Simulation summary

formula  space group  case  functional  remark  result  expt.
CePd2Si2  I4/mmm  Al substituting for Si, under -1.6% of biaxial strain in the (001) plane, 1 in 10  r2SCAN meta-GGA  doubtful  net spin magnetic moment per cell 3.472 μB  -
K3P  P63/mmc  (0001) surface, 19.4 Å film  PET-OMat-S (machine-learned potential)  -  specific surface energy 0.2 J/m²  -
Ga3As2P  I-4m2, No. 119  -  DFT-LDA  -  computed lowest direct band-gap energy E_dir 0.697 eV  -
InGaAlP3  P3m1, No. 156  (11-20) face, t_film = 7.9 Å  PBE+D3(BJ)  -  CBM depth below vacuum 4.1 eV  -
CsKSnCl6  F-43m, No. 216  (110) face, t_film = 11.1 Å  PBE0@PBE  -  computed lowest direct band-gap energy E_dir 4.757 eV  -
ScSn3  P63/mmc, No. 194  (0001) face, t_film = 11.3 Å  DFT (PBEsol)  -  specific surface energy 0.5 J/m²  -
InCu3O2  R-3m, No. 166  (0001) face, t_film = 6.5 Å  DFT (PBEsol)  -  CBM depth below vacuum 3.9 eV  -
FeB-type HfSi  Pnma  (001) surface, 10.4 Å film  DFT (PBE)  -  work function Φ 4.0 eV  -
Zn2STe  R3m  -  PBE+D3  -  computed band gap Eg 0.5 eV  ZnS0.5Te0.5 (alloy): band gap = 2.36 eV
Zr2SSe3  Cm, No. 8  two-dimensional (2D) nanosheet, 2 monolayers  PBE0@PBE  -  CBM depth below vacuum 4.5 eV  -
Mo4Se7Te  P3m1  neutral Se vacancy (site 5 of 7), 36-atom cell  vdW-DF-C09  -  computed occupied-unoccupied gap 0.000 eV  -
Cd2SeTe  Pmn21  (100) surface, 4.4 Å film  PBE0@PBE  -  CBM depth below vacuum 3.0 eV  -
rock-salt LaTe  -  (110) face, t_film = 6.8 Å  DFT-LDA  doubtful  DOS near EF (about ±0.2 eV) 0.657 states/eV per atom  -
In3PAsSb  Imm2  -  DFT (PBEsol)  -  ΔHf -0.1 eV/atom  -
HgZnTe2  R3m, No. 160  (11-20) face, t_film = 6.7 Å  DFT (PBEsol)  -  average distance from each atom to its closest neighbor 2.638 Å; z_max − z_min of the slab's atomic positions 5.007 Å; minimum nearest-neighbour distance 2.578 Å  -
ZnHgS2  Cm, No. 8  -  r2SCAN meta-GGA  -  average distance d_avg from Hg to the 4 nearest atoms 2.565 Å  -
HfZrCl8  P2, No. 3  -  r²SCAN+rVV10  doubtful: it includes the strain energy of another functional's geometry  ΔHf -2.2 eV/atom  -
Ga2CO  R3m  (11-20) surface, 4.9 Å film  r2SCAN meta-GGA  -  specific surface energy 1.4 J/m²  -
LiNbO3  C2/c  (001) surface, 4.9 Å film  HSEsol  -  CBM depth below vacuum 2.9 eV  LiNbO3 (R3c): electron affinity = 1.5 eV
In5P2As3  R3m, No. 160  (11-20) face, t_film = 4.3 Å  DFT (PBE)  -  average distance from each atom to its closest neighbor 2.564 Å; z_max − z_min of the slab's atomic positions 2.832 Å; minimum nearest-neighbour distance 2.513 Å  -
WMoN2  Imm2, No. 44  (100) face, t_film = 5.7 Å  DFT (PBE)  doubtful  DOS near EF (about ±0.2 eV) 0.377 states/eV per atom  -
HfTi2SnO8  Imm2, No. 44  -  DFT (PBEsol)  -  alloy formation enthalpy from the Immm parent compounds HfTi3O8 and HfSn3O8 16.24 meV atom⁻¹  -
Ge  P-3m1, No. 164  substitutional Al, substitution level 1/36  LAK  doubtful: it includes the strain energy of another functional's geometry  ΔE_sub 0.4 eV  -
NaAlSi  P4/nmm, No. 129  Ga-on-Si substitution, substitution level 1/8  DFT-LDA  -  ΔE_sub 0.0 eV  -
HfMoCN  P3m1, No. 156  (11-20) face, t_film = 5.9 Å  DFT-LDA  -  work function Φ 3.8 eV  -
Ti2Pt2GeSi  R3m, No. 160  -  DFT (PBEsol)  -  elastic stiffness c13 113.6 GPa; elastic stiffness c33 295.2 GPa; elastic stiffness c44 61.31 GPa  -
BAs  -  neutral As-on-B antisite in a sheet, 32-atom cell  DFT (PBEsol)  doubtful  CBM depth below vacuum 4.2 eV  -
InGaSe2  P-3m1, No. 164  two-dimensional (2D) nanosheet, 2 monolayers  HSE06@PBE  -  CBM depth below vacuum 4.3 eV  -
Pb3Sn2SSe4  R3m, No. 160  (11-20) face, t_film = 8.5 Å  r2SCAN meta-GGA  -  specific surface energy 0.2 J/m²  -
HfZrGe2O8  C2, No. 5  neutral interstitial F, 24-site supercell, all Δμ = 0 relative to the elemental phases  DFT-LDA  doubtful: it includes the strain energy of another functional's geometry  E_f 0.7 eV  -
LiFeAs  P4/nmm, No. 129  Sn-on-As substitution, substitution level 1/8  DFT (PBE)  doubtful  ΔE_sub 1.5 eV  -
NaYPd10  P6/mmm, No. 191  neutral Pd vacancy (8-fold site), 36-site supercell, all Δμ = 0 relative to the elemental phases  DFT (PBEsol)  -  E_f 1.3 eV  -